Calculated properties

| crystal | symmetry | theory | result |
|---|---|---|---|
| Hf4Cu2S | #12 | r2SCAN | plasma frequency 3.28 eV; rms Fermi velocity 3.41 ×10⁵ m/s; resistivity times mean free path 16.4 ×10⁻¹⁶ Ω m²; lowest plasma frequency 2.56 eV; highest plasma frequency 4.20 eV; resistivity times mean free path along best axis 9.99 ×10⁻¹⁶ Ω m² |
| La2Ni3Zn | #69 | r2SCAN | plasma frequency 3.23 eV; rms Fermi velocity 2.93 ×10⁵ m/s; resistivity times mean free path 15.9 ×10⁻¹⁶ Ω m²; lowest plasma frequency 3.12 eV; highest plasma frequency 3.28 eV; resistivity times mean free path along best axis 14.5 ×10⁻¹⁶ Ω m² |
| TiRhSn | P63/mmc | r2SCAN | plasma frequency 3.37 eV; rms Fermi velocity 3.99 ×10⁵ m/s; resistivity times mean free path 18.7 ×10⁻¹⁶ Ω m²; lowest plasma frequency 3.36 eV; highest plasma frequency 3.38 eV; resistivity times mean free path along best axis 17.4 ×10⁻¹⁶ Ω m² |
| VWPt4 | P4/mmm | r2SCAN | plasma frequency 5.07 eV; rms Fermi velocity 4.97 ×10⁵ m/s; resistivity times mean free path 11.7 ×10⁻¹⁶ Ω m²; lowest plasma frequency 2.78 eV; highest plasma frequency 5.89 eV; resistivity times mean free path along best axis 8.96 ×10⁻¹⁶ Ω m² |
| Sc2MnCo3 | #194 | r2SCAN | plasma frequency 3.11 eV; rms Fermi velocity 2.92 ×10⁵ m/s; resistivity times mean free path 17.0 ×10⁻¹⁶ Ω m²; lowest plasma frequency 3.03 eV; highest plasma frequency 3.27 eV; resistivity times mean free path along best axis 16.5 ×10⁻¹⁶ Ω m² |
| NiCu5Au4 | #123 | r2SCAN | plasma frequency 6.72 eV; rms Fermi velocity 8.78 ×10⁵ m/s; resistivity times mean free path 9.95 ×10⁻¹⁶ Ω m²; lowest plasma frequency 6.56 eV; highest plasma frequency 6.80 eV; resistivity times mean free path along best axis 9.44 ×10⁻¹⁶ Ω m² |
| Ta4W3Fe | #47 | r2SCAN | plasma frequency 5.02 eV; rms Fermi velocity 5.81 ×10⁵ m/s; resistivity times mean free path 12.2 ×10⁻¹⁶ Ω m²; lowest plasma frequency 3.75 eV; highest plasma frequency 5.84 eV; resistivity times mean free path along best axis 9.04 ×10⁻¹⁶ Ω m² |
| Ca2Ni2Zn | #15 | r2SCAN | plasma frequency 3.16 eV; rms Fermi velocity 3.95 ×10⁵ m/s; resistivity times mean free path 20.7 ×10⁻¹⁶ Ω m²; lowest plasma frequency 2.75 eV; highest plasma frequency 3.77 eV; resistivity times mean free path along best axis 14.9 ×10⁻¹⁶ Ω m² |
| YPd7Cu5 | Imm2 | r2SCAN | plasma frequency 3.90 eV; rms Fermi velocity 5.50 ×10⁵ m/s; resistivity times mean free path 18.9 ×10⁻¹⁶ Ω m²; lowest plasma frequency 3.66 eV; highest plasma frequency 4.32 eV; resistivity times mean free path along best axis 15.5 ×10⁻¹⁶ Ω m² |
| CrCoRuSi | #216 | r2SCAN | plasma frequency 2.60 eV; rms Fermi velocity 2.54 ×10⁵ m/s; resistivity times mean free path 19.4 ×10⁻¹⁶ Ω m²; spin polarisation of current 100 % |
| FeRhPt6 | #123 | r2SCAN | plasma frequency 5.78 eV; rms Fermi velocity 4.36 ×10⁵ m/s; resistivity times mean free path 7.71 ×10⁻¹⁶ Ω m²; lowest plasma frequency 5.69 eV; highest plasma frequency 5.83 eV; resistivity times mean free path along best axis 7.57 ×10⁻¹⁶ Ω m² |
| FeNiPt6 | P4/mmm | r2SCAN | plasma frequency 5.68 eV; rms Fermi velocity 4.42 ×10⁵ m/s; resistivity times mean free path 8.18 ×10⁻¹⁶ Ω m²; lowest plasma frequency 5.67 eV; highest plasma frequency 5.68 eV; resistivity times mean free path along best axis 8.14 ×10⁻¹⁶ Ω m² |